Relaxed structures from a DFT study of these cases:
- the reaction Y* + F* + H2(g) → YH* + HF(g) at a top Y atom (originally bonded to 3 O and 3 F) on fluorinated bixbyite Y2O3(111), with 3.1 F per nm²
- the reaction YH* + 2 F* → Y vacancy + YHF2(g) at a top Y atom (originally bonded to 3 O and 3 F) on fluorinated bixbyite Y2O3(111), with 3.1 F per nm²
- the reaction Y* + 3 F* → Y vacancy + YF3(g) at a top Y atom (originally bonded to 3 O and 3 F) on fluorinated bixbyite Y2O3(111), with 3.1 F per nm²
- the reaction Y* + 3 F* + H2(g) → Y vacancy + YHF2(g) + HF(g) at a top Y atom (originally bonded to 3 O and 3 F) on fluorinated bixbyite Y2O3(111), with 3.1 F per nm²
- the reaction Y* + F* + SiH4(g) → YH* + SiH3F(g) at a top Y atom (originally bonded to 3 O and 3 F) on fluorinated bixbyite Y2O3(111), with 3.1 F per nm²
- the reaction Y* + 3 F* + SiH4(g) → Y vacancy + YHF2(g) + SiH3F(g) at a top Y atom (originally bonded to 3 O and 3 F) on fluorinated bixbyite Y2O3(111), with 3.1 F per nm²
- a top Y atom (originally bonded to 3 O and 3 F) carrying 1 H (the surface has 1 F fewer) on fluorinated bixbyite Y2O3(111), with 3.1 F per nm²

They can include metastable forms and reference structures, such as a clean host or a free molecule. Learned potentials proposed many of the starting structures, and made any amorphous part.

A slab (F11HO66Y48), relaxed in r2SCAN+rVV10 with the first 43 atoms held:
126
Lattice="14.9658 0 0 -7.4829 12.9608 0 0 0 27.5" pbc="T T F"
F 4.047 0.017 6.001
F 12.923 3.493 6
F 5.474 9.456 6.006
F 0.049 6.609 6.212
F -1.782 9.61 6.212
F 1.732 9.696 6.212
O 3.622 6.319 6.573
O -3.82 6.661 6.574
O 0.197 12.935 6.573
O 10.936 0.109 6.799
O 9.258 3.16 6.781
O 2.113 3.43 6.799
O 5.593 3.358 6.781
O 7.597 6.435 6.781
O 9.4 9.412 6.8
Y -1.973 5.538 7.064
Y 3.67 8.479 7.064
Y -1.698 11.896 7.064
Y 3.773 2.04 7.223
Y 7.346 2.067 7.154
Y 11.31 2.242 7.223
Y 9.499 5.325 7.154
Y 5.602 5.561 7.154
Y 7.366 8.671 7.223
Y 0 8.637 7.348
Y 1.765 5.469 7.401
Y -3.626 8.694 7.401
Y 1.86 11.75 7.401
Y 0.272 2.369 7.498
Y -5.563 11.536 7.499
Y 5.291 12.004 7.497
O 1.866 0.789 7.745
O 13.347 1.215 7.743
O 7.237 10.947 7.746
O 5.519 0.789 8.097
O 11.52 4.381 8.097
O -0.263 4.499 8.07
O 5.409 7.783 8.095
O 3.713 10.479 8.072
O -3.451 10.934 8.072
O -1.658 7.551 8.281
O 1.77 7.746 8.28
O -0.112 10.617 8.281
O 7.582 2.317 9.299
O 5.698 5.233 9.3
O 9.167 5.405 9.3
O 11.039 1.945 9.461
O 3.652 2.425 9.46
O 7.759 8.583 9.461
O 2.037 5.151 9.617
O -4.039 8.616 9.617
O 2.001 12.147 9.618
O 0.248 2.141 9.717
O -5.75 11.669 9.718
O 5.5 12.101 9.716
Y 2.119 0.933 10.095
Y 13.097 1.361 10.096
Y 7.233 10.657 10.096
Y 5.634 1.336 10.187
Y 10.99 4.207 10.188
Y 5.824 7.409 10.186
Y 0.003 4.321 10.298
Y 7.482 4.318 10.347
Y -3.74 10.792 10.298
Y 3.736 10.801 10.299
Y 9.144 1.225 10.455
Y 3.971 4.424 10.458
Y 1.874 7.281 10.511
Y 9.33 7.305 10.459
Y -2.114 7.694 10.51
Y 0.238 10.939 10.511
O -0.238 6.487 10.882
O 1.983 9.509 10.886
O -1.745 9.918 10.883
O 4.03 0.011 10.992
O 12.938 3.475 10.995
O 5.479 9.462 10.987
O 7.207 0.056 11.171
O 11.31 6.21 11.173
O 3.929 6.686 11.173
O 5.79 3.224 11.375
O 9.276 3.399 11.374
O 7.382 6.331 11.375
O 13.189 0.865 12.335
O 1.654 1.1 12.324
O 7.605 10.983 12.33
O 9.55 0.851 12.546
O 0.273 4.135 12.516
O 3.444 4.257 12.55
O -4.038 10.653 12.516
O 3.77 11.126 12.524
O 9.451 7.848 12.551
O 1.627 7.446 12.84
O -1.847 7.823 12.839
O 0.217 10.643 12.839
Y -0.237 6.253 13.114
Y 2.183 9.625 13.117
Y -1.949 10.033 13.115
Y 0.006 -0.001 13.248
Y -1.759 3.159 13.203
Y 5.623 9.844 13.195
Y -3.864 12.901 13.199
Y 3.645 6.404 13.402
Y -3.757 6.597 13.402
Y 0.107 12.912 13.402
Y 11.299 0.152 13.544
Y 1.961 3.09 13.548
Y 9.36 3.067 13.524
Y 5.457 3.316 13.525
Y 7.628 6.571 13.525
Y 9.179 9.717 13.551
O -2.09 5.202 13.811
O 4.017 8.543 13.812
O -1.931 12.165 13.811
O 7.36 2.189 13.887
O 9.387 5.278 13.887
O 5.7 5.487 13.886
O 3.806 1.966 14.057
O 11.355 2.313 14.052
O 7.286 8.676 14.056
F -0.051 2.033 14.394
H 5.762 11.882 14.393
F -5.689 11.993 14.394
F 1.935 5.189 14.574
F -3.951 8.69 14.572
F 2.01 12.043 14.571

A slab (F11HO66Y48), relaxed in r2SCAN+rVV10 with the first 43 atoms held:
126
Lattice="14.9658 0 0 -7.4829 12.9608 0 0 0 27.5" pbc="T T F"
F 4.047 0.017 6.001
F 12.923 3.493 6
F 5.474 9.456 6.006
F 0.049 6.609 6.212
F -1.782 9.61 6.212
F 1.732 9.696 6.212
O 3.622 6.319 6.573
O -3.82 6.661 6.574
O 0.197 12.935 6.573
O 10.936 0.109 6.799
O 9.258 3.16 6.781
O 2.113 3.43 6.799
O 5.593 3.358 6.781
O 7.597 6.435 6.781
O 9.4 9.412 6.8
Y -1.973 5.538 7.064
Y 3.67 8.479 7.064
Y -1.698 11.896 7.064
Y 3.773 2.04 7.223
Y 7.346 2.067 7.154
Y 11.31 2.242 7.223
Y 9.499 5.325 7.154
Y 5.602 5.561 7.154
Y 7.366 8.671 7.223
Y 0 8.637 7.348
Y 1.765 5.469 7.401
Y -3.626 8.694 7.401
Y 1.86 11.75 7.401
Y 0.272 2.369 7.498
Y -5.563 11.536 7.499
Y 5.291 12.004 7.497
O 1.866 0.789 7.745
O 13.347 1.215 7.743
O 7.237 10.947 7.746
O 5.519 0.789 8.097
O 11.52 4.381 8.097
O -0.263 4.499 8.07
O 5.409 7.783 8.095
O 3.713 10.479 8.072
O -3.451 10.934 8.072
O -1.658 7.551 8.281
O 1.77 7.746 8.28
O -0.112 10.617 8.281
O 7.608 2.298 9.314
O 5.711 5.229 9.305
O 9.172 5.4 9.315
O 11.041 1.93 9.486
O 3.638 2.422 9.461
O 7.753 8.6 9.479
O 2.048 5.159 9.609
O -4.02 8.607 9.626
O 1.977 12.146 9.637
O 0.29 2.237 9.668
O -5.685 11.587 9.679
O 5.388 12.089 9.683
Y 2.033 0.878 10.103
Y 13.199 1.329 10.074
Y 7.229 10.756 10.117
Y 5.582 1.356 10.164
Y 11.002 4.186 10.189
Y 5.838 7.433 10.189
Y 0.005 4.338 10.286
Y -3.719 10.79 10.296
Y 3.717 10.792 10.297
Y 7.488 4.314 10.354
Y 9.162 1.22 10.498
Y 3.972 4.416 10.453
Y 1.879 7.252 10.485
Y 9.324 7.319 10.466
Y -2.11 7.691 10.516
Y 0.231 10.94 10.502
H -7.478 12.955 10.826
O -0.234 6.502 10.879
O 1.932 9.491 10.866
O -1.712 9.917 10.939
O 4.021 0.008 10.995
O -2.006 3.487 10.981
O 5.447 9.482 11.016
O 7.161 0.062 11.149
O 11.315 6.202 11.188
O 3.938 6.689 11.173
O 5.793 3.223 11.382
O 9.287 3.358 11.416
O 7.384 6.327 11.387
O 13.104 0.958 12.312
O 1.751 1.179 12.349
O 7.607 10.852 12.365
O 0.275 4.151 12.526
O -4.046 10.649 12.519
O 3.45 4.258 12.555
O 9.45 7.834 12.579
O 3.685 11.129 12.603
O 9.497 0.739 12.696
O 1.637 7.396 12.816
O -1.837 7.821 12.846
O 0.281 10.726 12.995
Y -7.454 12.959 12.988
Y -0.238 6.252 13.112
Y 2.163 9.523 13.052
Y -1.745 3.194 13.187
Y 5.624 9.836 13.225
Y -1.997 10.02 13.164
Y -3.909 12.923 13.198
Y 7.395 0.043 13.297
Y 11.46 0.234 13.449
Y 3.656 6.389 13.403
Y -3.752 6.597 13.402
Y 5.433 3.347 13.531
Y 7.632 6.567 13.539
Y 1.966 3.088 13.567
Y 9.351 3.07 13.569
Y 9.159 9.715 13.559
O -2.086 5.215 13.835
O 4 8.533 13.837
O -1.998 12.151 13.848
O 7.329 2.217 13.912
O 9.391 5.267 13.92
O 5.698 5.501 13.91
O 3.825 1.979 14.099
O 11.354 2.333 14.077
O 7.271 8.65 14.108
F -0.076 1.99 14.302
F 5.776 11.944 14.309
F -5.743 12.022 14.317
F 1.957 5.199 14.597
F -3.865 8.739 14.55
